DFT results

When cubic lithium bromide (100) covered by tetragonal strontium tungstate (001) is calculated with r2SCAN+rVV10, the work of separation (WoS) is 0.751 J m-2, the shortest film–substrate distance is 1.98 Å and the interface dipole potential is -0.378 eV.
When tungsten (110) in contact with tantalum hemicarbide (01−12) (anti-CdI2 type) is calculated with r2SCAN+rVV10, the interfacial cleavage energy is 4.34 J m-2, the work of adhesion (capped at twice the metal surface energy) is 4.34 J m-2, the wetting angle is 83.7 deg and the interfacial spacing d is 2.07 Å.
When Pnma NiGe(011) on Pmc21 AlInN2(110) [wurtzite (10-10)] is calculated with r2SCAN+rVV10 (remark: this method failed a lab check: work of separation), the work of separation (WoS) is 2.29 J m-2.
We ran r2SCAN+rVV10 on Fd-3m YPt2(110) on F-43m BN(110) (remark: this method failed a lab check: work of separation) and found that its work of separation (WoS) is 1.56 J m-2.
When cubic titanium carbide (100) covered by rock-salt neodymium monotelluride (100), lattice match 2 is calculated with r2SCAN+rVV10, the work of separation (WoS) is 1.38 J m-2, the shortest film–substrate distance is 2.53 Å and the V_CPD is -1.59 eV.
We ran r2SCAN+rVV10 on Pbam Bi2Al4O9(010) on F-43m SiGe(110) and found that its work of separation (WoS) is 0.998 J m-2, its shortest film–substrate distance is 1.65 Å and its interface dipole potential is -1.87 eV.
When cubic rubidium hexachlorostannate (111) covered by rhombohedral Ca2PI (0001) is calculated with r2SCAN+rVV10, the work of separation (WoS) is 0.118 J m-2, the shortest film–substrate distance is 3.57 Å and the interface dipole potential is 0.0442 eV.
We ran r2SCAN+rVV10 on Pa-3 MgSe2(100) on Pn-3m Ag2O(110), fit 3 and found that its work of separation (WoS) is 0.913 J m-2, its shortest film–substrate distance is 1.96 Å and its interface dipole potential is 0.332 eV.
When cubic ScPdSb (110) covered by tetragonal nickel fluoride (100) is calculated with r2SCAN+rVV10, the work of separation (WoS) is 1.04 J m-2, the shortest film–substrate distance is 2.07 Å and the interface dipole potential is 1.53 eV.
When fcc copper (100) covered by B2 VTc (110), lattice match 4 is calculated with r2SCAN+rVV10, the work of separation (WoS) is 4.40 J m-2, the shortest film–substrate distance is 2.53 Å and the V_CPD is 0.290 eV.
When monoclinic Sr2Ru3O10 (100) covered by tetragonal tin (100) is calculated with r2SCAN+rVV10, the work of separation (WoS) is 1.73 J m-2, the shortest film–substrate distance is 2.06 Å and the V_CPD is -0.0259 eV.
We ran r2SCAN+rVV10 on cubic HfW2 (111) covered by bcc sodium (110) and found that its work of separation (WoS) is 1.67 J m-2, its shortest film–substrate distance is 3.00 Å and its V_CPD is -2.21 eV.
When R-3m KLuS2(10-14) on Fm-3m PbSe(110), fit 2 is calculated with r2SCAN+rVV10, the work of separation (WoS) is 0.481 J m-2, the shortest film–substrate distance is 2.96 Å and the interface dipole potential is -0.555 eV.
We ran r2SCAN+rVV10 on cubic MgSe2 (100) covered by hexagonal molybdenum monocarbide (10-10) (remark: this method failed a lab check: work of separation) and found that its work of separation (WoS) is 1.17 J m-2.
We ran r2SCAN+rVV10 on hexagonal beryllium (0001) covered by fcc platinum (111) and found that its work of separation (WoS) is 4.82 J m-2, its shortest film–substrate distance is 2.17 Å and its V_CPD is 0.377 eV.
When orthorhombic strontium zinc oxide (001) covered by rhombohedral arsenic (0001) is calculated with r2SCAN+rVV10 (remark: this method failed a lab check: work of separation), the work of separation (WoS) is 0.630 J m-2.
We ran r2SCAN+rVV10 on rhombohedral nickel bromide (0001) covered by cubic niobium-germanium (111) (remark: this method failed a lab check: work of separation) and found that its work of separation (WoS) is 1.03 J m-2.
When rhombohedral rhodium trifluoride (01-12) covered by rhombohedral gallium fluoride (01-12) is calculated with r2SCAN+rVV10, the work of separation (WoS) is 2.15 J m-2, the shortest film–substrate distance is 1.89 Å and the interface dipole potential is 0.653 eV.
When trigonal SrZn2P2 (0001) covered by fcc silver (100) is calculated with r2SCAN+rVV10 (remark: this method failed a lab check: work of separation), the work of separation (WoS) is 1.26 J m-2.
When cubic lanthanum aluminate (110) covered by tetragonal tungsten disilicide (001) is calculated with r2SCAN+rVV10 (remark: this method failed a lab check: work of separation), the work of separation (WoS) is 1.86 J m-2.
When orthorhombic Si2CN4 (100) covered by ferroelectric orthorhombic hafnium oxide (110) is calculated with r2SCAN+rVV10, the work of separation (WoS) is 2.20 J m-2, the shortest film–substrate distance is 1.63 Å and the interface dipole potential is -1.09 eV.
When bcc cesium (111) covered by tetragonal tin (100), lattice match 3 is calculated with r2SCAN+rVV10, the work of separation (WoS) is 0.822 J m-2, the shortest film–substrate distance is 3.58 Å and the V_CPD is 2.21 eV.
We ran r2SCAN+rVV10 on orthorhombic silver thiophosphate (010) covered by tetragonal barium triselenide (100) and found that its work of separation (WoS) is 0.478 J m-2, its shortest film–substrate distance is 2.65 Å and its interface dipole potential is -0.290 eV.
When hexagonal InGaO3 (0001) covered by cubic LaPd3 (111) is calculated with r2SCAN+rVV10 (remark: this method failed a lab check: work of separation), the work of separation (WoS) is 2.38 J m-2.
We ran r2SCAN+rVV10 on hexagonal lead iodide (0001) covered by fcc gold (111) (remark: this method failed a lab check: work of separation) and found that its work of separation (WoS) is 0.426 J m-2.
We ran r2SCAN+rVV10 on tetragonal InGaP2 (100) [zincblende (110)] covered by tetragonal bismuth oxytelluride (103) and found that its work of separation (WoS) is 0.711 J m-2, its shortest film–substrate distance is 1.94 Å and its interface dipole potential is -0.688 eV.
When cubic silicon (110) covered by tin selenide (010) (Cmcm), lattice match 2 is calculated with r2SCAN+rVV10, the work of separation (WoS) is 1.01 J m-2, the shortest film–substrate distance is 2.32 Å and the interface dipole potential is -0.881 eV.
When anti-Ruddlesden–Popper Ca4Bi2O (001) covered by cubic ScAuSn (100) is calculated with r2SCAN+rVV10, the work of separation (WoS) is 1.40 J m-2, the shortest film–substrate distance is 3.06 Å and the interface dipole potential is 1.38 eV.
We ran r2SCAN+rVV10 on tetragonal yttrium phosphate (100) covered by tetragonal lanthanum oxytelluride (101) and found that its work of separation (WoS) is 0.688 J m-2, its shortest film–substrate distance is 2.16 Å and its interface dipole potential is -1.50 eV.
When sodalite-type tetracalcium trialuminate (100) covered by antiperovskite Na3OCl (100) is calculated with r2SCAN+rVV10, the work of separation (WoS) is 1.53 J m-2, the shortest film–substrate distance is 1.74 Å and the interface dipole potential is 1.61 eV.
We ran r2SCAN+rVV10 on Fddd Sc2Se3(001) on R-3c LaAlO3(10-14) and found that its work of separation (WoS) is 1.42 J m-2, its shortest film–substrate distance is 1.92 Å and its interface dipole potential is 0.129 eV.
When hexagonal molybdenum diselenide (0001) covered by rhombohedral RbLuS2 (0001) is calculated with r2SCAN+rVV10, the work of separation (WoS) is 0.318 J m-2, the shortest film–substrate distance is 3.45 Å and the interface dipole potential is -3.05 eV.